DFT results

According to GGA-PBE, Cu6SeS5 (P3m1) (at 1.5 GPa) has a V/N of 17.4 Å^3/atom.